First-principles data

When a tungsten–vacancy defect pair (W_In–v_In) in bixbyite indium sesquioxide (Ia3̄) (charge +1, spin 1/2, on the In site with 6 O at a mean 2.18 Å and the In site with 6 O at a mean 2.19 Å, about C1 symmetry, nucleus: O with 3 In at 2.16 to 2.30 Å, with the most spin) is calculated with HSE (remark: this charge is never the stable one), the isotropic ¹⁷O HFCC is -44.8 MHz, the ¹⁷O anisotropic hfi parameter (A∥ − a)/2 is -129 MHz, the ¹⁷O quadrupolar coupling constant CQ is -14.3 MHz, the EFG asymmetry parameter η is 0.18, the Voronoi spin population of the atom is 0.891 electrons and the atomic s spin population ρs (PAW sphere) is 0.012 electrons.